Simulation summary

Within r2SCAN, a Ge dangling bond (backed by three Ge) near the interface of SiO2 on Ge(001) (0.7 Å into the Ge from interface 1, total charge +1, reaction: Ge-H + H in a bond of the channel → bare Ge + H2) (remark: one path at one site in one model; only H's modes are counted; not checked against measurements) is found to have a vibrational zero-point term in the forward activation barrier for ¹H of -0.065 eV, a ΔE_ZPE‡ (forward, D) of -0.046 eV, a ΔE_ZPE,rev (H) of -0.058 eV, a change in reverse barrier height due to zero-point energy, D case of -0.041 eV, a ΔZPE of reaction for H of -0.007 eV and a difference in zero-point energy between products and reactants, with deuterium of -0.005 eV.